{"formula": "V15Nb", "sg": "Cmmm, #65", "xc": "DFT-r2SCAN", "D(E) averaged from about 0.4 eV below to about 0.4 eV above EF [states/eV per atom]": 1.562}